[OFR2] Hf2ZrIrN (Cmcm): mean density of states in a window of roughly ±0.4 eV centred on E_F = 0.507 states/eV per atom
[HSEsol] Mg3ZrIr4 (P4/mmm, no. 123), Pt_Ir center, 1 in 16: mean density of states in a window of roughly ±0.4 eV centred on E_F = 0.254 states/eV per atom
[SOGGA11] Y2Cu3Zn4Al (P-4m2, no. 115): mean density of states in a window of roughly ±0.4 eV centred on E_F = 0.537 states/eV per atom
[HISS] Ti2CoCu3Al2 (Pm): mean density of states in a window of roughly ±0.4 eV centred on E_F = 0.397 states/eV per atom